Simulation summary

Crystal  Space group  System  Method  Remark  Density of states within about 0.4 eV of the Fermi energy [states/eV per atom]
Sc2AlSi2  C2/m  Ge substituting for Si, 1 in 12  HISS  -  0.334
VZn3Ga3  R-3m  neutral zinc-on-vanadium antisite, 28-atom cell  r2SCAN+SOC  -  0.290
Ag11AuSn4  Pm  close pair  HSE03  doubtful  0.257
Ca5Ir3O12  P-62m  selenium dopant on an oxygen site (4-fold site), 1 in 24  r2SCAN-L  -  0.576
Ba6PdN  R-3  carbon dopant on a nitrogen site, 1 in 4  AM05  -  0.893
Ba2SrCa  P4mm  neutral barium-on-calcium antisite, 32-atom cell  DFT-LDA  -  1.114
Nb2VMo  Fm-3m  -  r2SCAN meta-GGA  -  1.215
Ag4Al3  Immm  -  HISS  -  0.218
Ta2Nb2MoSe10  R3m  -  r2SCAN+D3(BJ)  -  0.555
LaSnSe  P4/nmm  neutral lanthanum vacancy, 24-atom cell  rev-vdW-DF2  -  0.549
LaPdAgAl2  Cmme  -  DFT (PBEsol)  -  0.673
Ti3RuPd4  P4/mmm  neutral Ti-on-Ru antisite, 32-atom cell  r2SCAN meta-GGA  -  0.650